Q: What does DD-PBE0 on HSE06 geometries give for interstitial H next to interstitial H in rutile TiO2 (space group P42/mnm) (charge 0, spin 1, about C1 symmetry, nucleus: Ti with 6 O at 1.99 to 2.04 Å, 7.49 Å from the atom with the most spin) (remark: not checked against measurements)?
A: The quadrupole coupling eQVzz/h of ⁴⁷Ti is 21.1 MHz.